compound & functional & remark & reaction threshold energy from thermochemistry at 0 K [eV] \\
\hline
SeH⁻ + Br dissociation channel of electron attachment to an isolated SeHBr molecule & B2GP-PLYP-D3(BJ)//ωB97X-D3(BJ) & not checked against measurements & -0.04 \\
gas-phase DEA reaction GeH(OH) + e⁻ → Ge(OH) + H⁻ & PBE0-D3(BJ)//ωB97X-D3(BJ) & not checked against measurements & 2.17 \\
the gas-phase dissociative electron attachment e⁻ + SnCl3(OEt) → SnCl3 + OEt⁻ & PBE0-D3(BJ)//ωB97X-D3(BJ) & not checked against measurements & 1.38 \\
gas-phase dissociative ionization e⁻ + B(SiMe3)Cl2 → B(SiMe3)Cl + Cl⁺ + 2 e⁻ & PBE0-D3(BJ)//ωB97X-D3(BJ) & not checked against measurements & 18.02 \\